r2SCAN run on Zn2SnSe2S2 in C2, no. 5 finished: heat of formation = -0.70 eV atom⁻¹
r2SCAN run on MnCo2Ga3 in P4/mmm, no. 123, -2.4% (110) biaxial strain finished: net magnetic moment μ = 0.42 Bohr magnetons per atom
HISS run on In4AuSb5 in R3m, no. 160 finished: mean atomic volume = 33.2 Å^3/atom
r2SCAN run on AgCuGa2O4 in P-6m2, no. 187 (remark: doubtful) finished: minimum optical phonon frequency ω_min at the Γ point (imaginary modes negative) = 44.19 1/cm